Simulation summary

- Ti8C5 (R-3m), (0001) surface: r2SCAN specific surface energy 2.6 J/m2
- dizirconium silicide(103) (I4/mcm): r2SCAN specific surface energy 2.2 J/m2
- Sc2O2S (P63/mmc), (0001) surface: r2SCAN+rVV10 specific surface energy 1.2 J/m2
- caesium tellurate(013) (Pnma): r2SCAN specific surface energy 0.2 J/m2
- ThBaN2(10-11) (P63/mmc): r2SCAN specific surface energy 0.9 J/m2
- Ir2Ni3(01-15) (R-3m): r2SCAN specific surface energy 2.2 J/m2
- IrSr2O5(102) (Pnma): r2SCAN+rVV10 specific surface energy 1.1 J/m2
- Mn5Ge3(0001) (P63/mcm): r2SCAN specific surface energy 1.1 J/m2
- Ru3Ta(20-23) (P-6m2): r2SCAN specific surface energy 2.7 J/m2
- K3SiTe3(001) (C2/m): r2SCAN specific surface energy 0.3 J/m2
- half-Heusler MgLiP(111): r2SCAN+rVV10 (remark: may be polar) specific surface energy 0.9 J/m2
- Heusler InAu2Sc(110): r2SCAN specific surface energy 1.1 J/m2